We ran B3LYP-D4/C-PCM with 12 explicit outer waters on the aqueous [MoO(NO₃)(OH)₂(H₂O)₂] complex (octahedral, doublet, ligand bound by 1 O; ligand, in any protonation state: nitrate) and found that its mean bond length from Mo to the ligand's O is 2.122 Å, its mean bond length from Mo to oxo is 1.682 Å, its mean bond length from Mo to hydroxide is 1.945 Å, its mean bond length from Mo to water is 2.250 Å, its number of hydrogen bonds donated to the outer waters is 4 and its number of hydrogen bonds accepted from the outer waters is 6.